First-principles data

## P42/nmc Hf0.5Zr0.5O2 containing 6.25 cation% Gd, 6.25 cation% Ga and compensating vacancies on 3.12% of O sites, fully relaxed, single Hf14Zr14Gd2Ga2O62 SQS
r2SCAN+rVV10 results
remark: this method missed its lab check
energy relative to the polar Pca21 phase: -22.1 meV per formula unit

## Si-doped antipolar o-ZrO2 (Pbca) with Si on 3.12% of cation sites and 1.56% of O sites vacant without charge compensation, fully relaxed, single Zr31SiO63 SQS
r2SCAN+rVV10 results
remark: not checked against measurements
energy relative to the polar Pca21 phase: -0.4 meV per formula unit

## co-substituted antipolar Pbca-HfO2 with Sc at a cation fraction of 3.12% and F at an anion fraction of 1.56%, fully relaxed, single Hf31ScO63F SQS
HSE06 on r2SCAN+rVV10 geometries results
remark: not checked against measurements
energy relative to the polar Pca21 phase: -12.2 meV per formula unit

## Lu:Hf0.5Zr0.5O2 in the antipolar Pbca phase, 12.5 cation% Lu, with compensating V_O on 3.12% of O sites, fully relaxed, single Hf14Zr14Lu4O62 SQS
r2SCAN+rVV10 results
remark: not checked against measurements
energy relative to the polar Pca21 phase: -3.2 meV per formula unit

## P21/c Hf0.5Zr0.5O2 with 12.5% of the cations replaced by Sc, charge-balanced by O vacancies at 3.12% site concentration, fully relaxed, single Hf14Zr14Sc4O62 SQS
LDA results
remark: not checked against measurements
energy relative to the polar Pca21 phase: -33.5 meV per formula unit

## Te-doped tetragonal Hf0.5Zr0.5O2 (P42/nmc) with 3.12% of the cation sites substituted, fully relaxed, single Zr16Hf15TeO64 SQS
r2SCAN results
remark: the same calculation in r2SCAN+rVV10 missed its lab check
energy relative to the polar Pca21 phase: 62.7 meV per formula unit

## antipolar orthorhombic (Pbca) Hf0.5Zr0.5O2 with Ga on 12.5% of the cation sites and Ta on 12.5% of the cation sites, stress-free, one quasi-random Hf12Zr12Ga4Ta4O64 cell
r2SCAN+rVV10 results
remark: not checked against measurements
energy relative to the polar Pca21 phase: 12.5 meV per formula unit

## monoclinic (P21/c) HfO2 with Sn on 18.8% of the cation sites, stress-free, one quasi-random Hf26Sn6O64 cell
LDA results
remark: not checked against measurements
energy relative to the polar Pca21 phase: -33.8 meV per formula unit

## monoclinic (P21/c) HfO2 where Al occupies 12.5% of the cation sites and F occupies 6.25% of the anion sites, fully relaxed, single Hf28Al4O60F4 SQS
HSE06 on r2SCAN+rVV10 geometries results
remark: not checked against measurements; a more distorted form of the stress-free polar phase is lower
energy relative to the polar Pca21 phase: -79.9 meV per formula unit

## Ti:HfO2 in the antipolar Pbca phase, 18.8 cation% Ti, fully relaxed, single Hf26Ti6O64 SQS
PBEsol results
remark: not checked against measurements
energy relative to the polar Pca21 phase: -9.1 meV per formula unit

## monoclinic (P21/c) HfO2 where Nb occupies 12.5% of the cation sites and N occupies 6.25% of the anion sites, fully relaxed, single Hf28Nb4O60N4 SQS
r2SCAN results
remark: not checked against measurements
energy relative to the polar Pca21 phase: -72.4 meV per formula unit

## non-polar orthorhombic (Pbcn) HfO2 with Ca on 6.25% of the cation sites and Mo on 6.25% of the cation sites, stress-free, one quasi-random Hf28Ca2Mo2O64 cell
HSE06 on r2SCAN+rVV10 geometries results
remark: not checked against measurements
energy relative to the polar Pca21 phase: -19.2 meV per formula unit

## antipolar orthorhombic (Pbca) ZrO2 with Ce on 3.12% of the cation sites, stress-free, one quasi-random Zr31CeO64 cell
PBEsol results
remark: not checked against measurements
energy relative to the polar Pca21 phase: -9.7 meV per formula unit

## P42/nmc HfO2 containing 3.12 cation% La, 3.12 cation% Gd and compensating vacancies on 1.56% of O sites, fully relaxed, single Hf30LaGdO63 SQS
r2SCAN results
remark: the same calculation in r2SCAN+rVV10 missed its lab check; the tetragonal cell is distorted, and is tetragonal only on average
energy relative to the polar Pca21 phase: 21.5 meV per formula unit

## antipolar orthorhombic (Pbca) ZrO2 with Lu on 6.25% of the cation sites and Nb on 6.25% of the cation sites, stress-free, one quasi-random Zr28Lu2Nb2O64 cell
PBEsol results
remark: not checked against measurements
energy relative to the polar Pca21 phase: -10.5 meV per formula unit

## P42/nmc Hf0.5Zr0.5O2 containing 6.25 cation% Al, compensating O vacancies on 1.56% and further uncompensated O vacancies on 3.12% of the O sites, fully relaxed, single Hf15Zr15Al2O61 SQS
HSE06 on r2SCAN+rVV10 geometries results
remark: the same calculation in r2SCAN+rVV10 missed its lab check
energy relative to the polar Pca21 phase: 20.1 meV per formula unit